Simulation summary

When an In atom (bonded to 4 O; to 5 O without the defect; 2.51 Å from the defect) at an O vacancy holding one H (charge +1; as H on metal; the missing O was bonded to 3 In and 1 Ga; nearest metals Ga at 1.9 Å, In at 2.5 Å, In at 2.5 Å, In at 2.6 Å and Ga at 3.3 Å) in a-InGaZnO4 at a low density of 5.53 g/cm³ is calculated with r2SCAN (remark: not checked against measurements; a learned potential made the glass; without the cell's charged background, about 0.2 eV higher per unit of positive charge; with the core hole its sign may differ), the In 1s BE shift (initial state only) vs. mean In BE of the defect-free film is 0.17 eV and the In 1s binding energy shift in the initial-state approximation, relative to the same atom without the defect is 0.31 eV.